Calculated properties

compound  case  functional  remark  result
(101) surface of α-cristobalite SiO2 bearing 2.4 trimethylsiloxy and 2.4 OH groups per square nanometer  C atom (in C5H8O2; bonded to 2 C and O) of reacted acetylacetone (enol) (turned into C6H11O2 (with CH3 from the slab, on Si)), at a coverage of 0.61/nm²  r2SCAN+rVV10  one of several forms of this termination; other products may be lower  shortest bond length C-C 1.34 Å; longest bond length C-C 1.49 Å; bond length C-O 1.36 Å; height above the adsorbate-free surface's top heavy atom -1.4 Å
adsorbate-free Ru(0001)  C atom (in C8H10O2Ru; bonded to 3 C and Ru; one of 2 alike) of the adsorbed product of the step Ru(dmbd)(CO)3 → Ru(dmbd)(CO)2* + CO* (dmbd = 2,3-dimethylbutadiene), at a coverage of 0.99/nm²  r2SCAN+rVV10  the product may have lower forms  shortest bond length C-C 1.42 Å; longest bond length C-C 1.50 Å; bond length C-Ru 2.21 Å; height above the adsorbate-free surface's top heavy atom 4.3 Å